Q: What does HSE06 give for a Mg-on-Ti substitution (MgTi) in tetragonal lead titanate (1-in-8 replacement) (remark: doubtful: it includes the strain energy of another functional's geometry)?
A: The substitution energy E_sub is 6.46 eV.

Q: What does r2SCAN give for a Cd-on-Mg substitution (CdMg) in ordered CaMg0.5Zn1.5 [P63/mmc, #194] (1-in-6 replacement)?
A: The substitution energy E_sub is -0.42 eV.